Simulation summary

r²SCAN gives Y2LuAlN (P4/mmm) a mass density of 6.213 g/cm^3, a mean distance to the closest neighbouring atom of 2.546 Å, an average bond length from Y to its 2 closest atoms of 2.380 Å and an average bond length from Lu to its 2 closest atoms of 2.323 Å.
r²SCAN gives Sr4SnPbS6 (No. 5) a mass density of 4.435 g/cm^3, a mean distance to the closest neighbouring atom of 2.971 Å, an a of 7.366 Å, a lattice parameter b of 12.74 Å, a lattice constant c of 7.357 Å and a β (conventional cell) of 109.5 deg.
r²SCAN gives Cd4Al3GaBi4Te4 (No. 160) a mass density of 6.020 g/cm^3, a mean distance to the closest neighbouring atom of 2.734 Å, an a of 9.085 Å, a lattice constant c of 22.54 Å, an average bond length from Ga to its 4 closest atoms of 2.744 Å and an average bond length from Al to its 4 closest atoms of 2.738 Å.
r²SCAN gives SrIrRhO6 (P312) a mass density of 6.351 g/cm^3, a mean distance to the closest neighbouring atom of 2.008 Å, an a of 5.253 Å, a lattice constant c of 5.238 Å and an average bond length from Rh to its 6 closest atoms of 1.973 Å.
r²SCAN predicts that Sn7SiC4Ge4 (No. 8) has a mass density of 5.976 g/cm^3, a mean distance to the closest neighbouring atom of 2.230 Å, an a of 12.69 Å, a lattice parameter b of 7.753 Å, a lattice constant c of 9.225 Å and a β (conventional cell) of 132.8 deg.
HSE06 gives Sr2CaV2O8 (No. 8) a mass density of 4.114 g/cm^3, a mean distance to the closest neighbouring atom of 1.868 Å, an a of 9.865 Å, a lattice parameter b of 5.573 Å, a lattice constant c of 7.243 Å and a β (conventional cell) of 115.5 deg.
r²SCAN gives Ti8SiGeC4S2 (No. 44) a mass density of 4.820 g/cm^3, a mean distance to the closest neighbouring atom of 2.254 Å, an a of 3.134 Å, a lattice parameter b of 24.09 Å, a lattice constant c of 5.438 Å and an average bond length from Si to its 6 closest atoms of 2.718 Å.
HSE06 predicts that Fr8Hg2As3P (No. 6) has a mass density of 5.784 g/cm^3, a mean distance to the closest neighbouring atom of 3.192 Å, an a of 10.48 Å, a lattice parameter b of 6.425 Å, a lattice constant c of 11.13 Å and a β (conventional cell) of 110.7 deg.
PBEsol gives HfSc5Ru4Ni2 (No. 139) a mass density of 8.119 g/cm^3, a mean distance to the closest neighbouring atom of 2.723 Å, an a of 4.498 Å, a lattice constant c of 18.70 Å, an average bond length from Sc to its 8 closest atoms of 2.732 Å and an average bond length from Hf to its 8 closest atoms of 2.759 Å.
r²SCAN gives SrCa3Au6Ag2 (No. 22) a mass density of 9.443 g/cm^3, a mean distance to the closest neighbouring atom of 2.874 Å, an a of 7.360 Å, a lattice parameter b of 9.470 Å, a lattice constant c of 16.20 Å and an average bond length from Sr to its 12 closest atoms of 3.317 Å.
HSE06 gives Cs3RbBa4As2Sb2 (No. 107) a mass density of 4.002 g/cm^3, a mean distance to the closest neighbouring atom of 3.439 Å, an a of 8.299 Å, a lattice constant c of 17.19 Å, a mean nearest-neighbour distance of Cs of 3.661 Å and a mean nearest-neighbour distance of Rb of 3.553 Å.
r²SCAN gives Al6N5As (P31m) a mass density of 3.573 g/cm^3, a mean distance to the closest neighbouring atom of 1.936 Å, an a of 5.634 Å, a lattice constant c of 5.188 Å and an average bond length from Al to its 3 closest atoms of 1.919 Å.
r²SCAN predicts that Sc2Pd2Pb (P4/mbm) has a mass density of 8.700 g/cm^3, a mean distance to the closest neighbouring atom of 2.820 Å, an a of 7.657 Å, a lattice constant c of 3.320 Å and an average bond length from Pb to its 14 closest atoms of 3.222 Å.
r²SCAN gives Hf3Co6B3SiGe2 (No. 42) a mass density of 10.24 g/cm^3, a mean distance to the closest neighbouring atom of 2.207 Å, an a of 5.089 Å, a lattice parameter b of 15.27 Å, a lattice constant c of 9.139 Å and an average bond length from Si to its 5 closest atoms of 2.219 Å.
r²SCAN gives TiHf6Zr2 (No. 38) a mass density of 11.08 g/cm^3, a mean distance to the closest neighbouring atom of 2.905 Å, an a of 3.067 Å, a lattice parameter b of 14.84 Å, a lattice constant c of 8.565 Å and an average bond length from Zr to its 11 closest atoms of 3.113 Å.
r²SCAN predicts that ZnHg4S2Se3 (No. 22) has a mass density of 7.276 g/cm^3, a mean distance to the closest neighbouring atom of 2.565 Å and an average bond length from Zn to its 4 closest atoms of 2.394 Å.